Simulation summary

cubic lithium antimonide (space group Fm-3m), shear strain of +1.2% between the [110] and [001] directions / DFT (PBEsol) (remark: without LO-TO splitting) / highest Γ-point phonon frequency: 351 cm-1